{"compound": "bare Ru(0001) versus methylated amorphous SiO2 (a model of SiOCH), with 2.8 Si-CH3 and 1.4 OH per nm²", "system": "initial uptake of bis(ethylcyclopentadienyl)ruthenium after the inhibitor 1,2,4-triazole (100 Pa; a full layer wherever it stays), precursor at 10 Pa", "method": "transition-state theory on r²SCAN+rVV10 (no better than guessing on published processes)", "remark": "this method missed its lab check on sticking probabilities; first steps on ideal surfaces, not a film's selectivity; one patch of a glass that a learned potential made; the limits are for a further step that takes 1 s or no time; the slab may have a lower form; this approach missed its lab check on selectivity; uptake on Ru(0001) is rough; uptake on SiOCH may be too high", "lower estimate of log10 of the relative uptake rate, Ru(0001) vs. SiOCH, at T = 150 °C": 14.7, "upper limit of log10(R_Ru(0001)/R_SiOCH) for uptake at 150 °C": 18.7}